First-principles data

Substitutional Ti on the Hf site in monoclinic hafnium oxide (charge -1, spin 1/2, about C1 symmetry, nucleus: Hf with 7 O at 2.07 to 2.26 Å, 3.42 Å from the atom with the most spin) was studied in r2SCAN on HSE06 geometries (remark: hardly checked against measurements for such a metal; the isotropic part lacks core polarization), where its isotropic component of the ¹⁷⁷Hf hyperfine tensor equals 5.51 MHz and its ¹⁷⁷Hf anisotropic hyperfine parameter b (A∥ = a + 2b) equals -0.15 MHz.